First-principles data

| crystal | system | functional | remark | reacting Hf···O separation at the transition state [Å] | d_short(Cl-Hf) of the reacting pairs at the TS [Å] | max of the two reacting Cl-Hf distances at the TS [Å] |
|---|---|---|---|---|---|---|
| a-HfO2 (6.7 OH/nm²) | reaction HfCl4 → HfCl3* + Cl* at a full inhibitor layer of 1,2,4-triazole (bound by triazole + OH* → C2H2N3* + H2O; 4.2 per nm²), 1.19 nm² cell | r2SCAN+rVV10 | one patch of a glass that a learned potential made | 2.21 | 2.47 | 3.45 |